Computed values

tetragonal BaCaTi2O6 in P4mm, #99, ε_[110] = +1%, uniaxial by GGA-PBE → mean transverse strain -1.086 %
2H-GaP, ε_[0001] = -2.4%, uniaxial by GGA-PBEsol → mean transverse strain 0.426 %
hexagonal Ge3Si in P-6m2, #187, ε_[0001] = +2%, uniaxial by r²SCAN → mean transverse strain -0.205 %
trigonal WMoS2Te2 in P3m1, #156, ε_[1-100] = -1.6%, uniaxial by rev-vdW-DF2 → mean transverse strain 0.322 %